Simulation summary

HSE06 on r²SCAN+rVV10 geometries predicts that Ca-substituted perovskite SrTiO3 (4 Ca on Sr sites per 8 formula units) (one quasi-random cell, (001) film clamped to the lattice of SrRuO3, space group Pm) (remark: not checked against measurements; for one orientation of the dopants) has a calculated band gap of 3.68 eV.

PBEsol (partly with r²SCAN force constants) + T-matrix and Boltzmann transport predicts that interstitial Fe (Fe_{i}) in β-Si3N4 in No. 176 (charge +1, 3 unpaired electrons, no free-carrier scattering, 1e20 defects/cm³, averaged over directions) (remark: the same calculation in r2SCAN missed its lab check on dopants that give free carriers; the defect's scattering is probably a little low; leaves out scattering by the defect's spin or reorientation; this method makes the pure crystal's conductivity far too high) has a lattice thermal conductivity at 200 K of 175 W/(m K), a lattice thermal conductivity at 400 K of 83.5 W/(m K) and a lattice thermal conductivity at 600 K of 53.9 W/(m K).

HISS gives molecular H2 at an interstitial site in a-Ga-Zn-O (Ga:Zn atomic ratio 1:1) (Fermi level at the conduction band minimum, against H2 gas) (remark: a learned potential made the glass; not checked against measurements) a standard deviation over sites beside voids of the formation energy (charge 0, where H2 stays whole) of 0.10 eV.

DD-r²SCAN predicts that F on C's site in C in Fd-3m (in its lowest form at each charge) has a transition level above valence band (0/-1) of 3.80 eV, a pressure coefficient of the transition level's height above the valence band (0/-1) of 2 meV/GPa and a pressure coefficient of the transition level's depth below the conduction band (0/-1) of 4 meV/GPa.

LAK on r²SCAN geometries gives an In atom (bonded to 6 O at 2.07 to 2.35 Å) in amorphous In-Ga-O with In:Ga = 3:1 (defect-free, quenched sample 4) (remark: such values missed their lab check, which had only other elements; a learned potential made the glass) a quadrupole coupling C_Q of ¹¹⁵In of 67 MHz.

r²SCAN gives an O atom (bonded to 1 In, 1 Ga and 1 Zn; 2.93 Å from the defect) at an O vacancy holding one H (charge +1; as H on metal; the missing O was bonded to 1 In, 1 Ga and 1 Zn; nearest metals Zn at 1.9 Å, Ga at 2.0 Å, In at 2.2 Å, Ga at 2.6 Å and Ga at 2.9 Å) in non-crystalline InGaZnO4 (remark: not checked against measurements; a learned potential made the glass; without the cell's charged background, about 0.2 eV higher per unit of positive charge; with the core hole its sign may differ) an initial-state O 1s binding-energy shift (relative to its element's mean in the defect-free film) of -0.21 eV and an initial-state O 1s binding-energy shift (relative to the same atom without the defect) of 0.12 eV.

rev-vdW-DF2//r²SCAN+rVV10 predicts that the reaction OH* + AcOH → OAc* + H2O (AcOH = acetic acid) on wurtzite CoO(0001) with 5.7 bridging OH per nm² (a model of cobalt's native oxide) (1.40 nm² cell) (remark: not checked against measurements; this method nearly closes the oxide's gap) has a reaction energy (from the separated reactants to the adsorbed products) of -1.06 eV, a reaction energy (from the separated reactants to the separated products) of -0.86 eV and a desorption energy of the gaseous product of 0.20 eV.

PBEsol on HSE06 geometries gives a substitutional Li impurity at the Ga site (Li_{Ga}) in α-GaN (charge 0, spin 1, about Cs symmetry, nucleus: Ga with 4 N at 1.91 to 1.96 Å, 3.84 Å from the atom with the most spin, mean of 2 alike) a quadrupole coupling eQVzz/h of ⁶⁹Ga of -11.9 MHz and a net spin on the atom (in its Voronoi cell) of 0.002 electrons.

HSE06 (relaxed in HSE06) gives molecular O2 at an interstitial site in a-In-Ga-O (In:Ga atomic ratio 1:2) (remark: a learned potential made the glass; not checked against measurements, and a related check on crystals missed) a standard deviation over sites beside voids of the effective correlation energy U of 0.33 eV.

r²SCAN predicts that a substitutional Sb impurity at the Al site (Sb_{Al}) in InAl7N8 in No. 8 (an ordered alloy, on the 2a site with 4 N neighbours at a mean 1.91 Å) has a distance from the Sb atom to its nearest neighbour, N (charge +2) of 1.98 Å, a displacement of the Sb atom from the lattice site (charge +2) of 0.02 Å, a distance from the Sb atom to its nearest neighbour, N (charge 0) of 2.09 Å, a displacement of the Sb atom from the lattice site (charge 0) of 0.13 Å, a distance from the Sb atom to its nearest neighbour, N (charge -1) of 2.15 Å and a displacement of the Sb atom from the lattice site (charge -1) of 0.33 Å.

GGA-PBEsol predicts that randomly placed Al atoms on Mo sites in Mo2N in No. 141 (3.1 per 100 lattice sites, or 5% of the Mo sites) (remark: the perfect host distorts too; even the perfect host changes shape in PBEsol, so it may not keep this structure) has a typical distance from Al to the nearest Al of 4.19 Å, a typical distance from Al to the nearest N of 2.00 Å, a typical distance from Al to the nearest Mo of 2.75 Å, a typical distance from N to the nearest N of 2.81 Å, a typical distance from N to the nearest Mo of 2.08 Å and a typical distance from Mo to the nearest Mo of 2.73 Å.

r²SCAN gives one ruthenium atom per cell adsorbed on CsCl-type NiAl(110) (93 Å² surface cell) (remark: not checked against measurements; a lower electronic state was found but not used) a fraction of reflected electrons that keep their in-plane wavevector of 0.61 and a fraction of electrons reflected into another band of 0.08.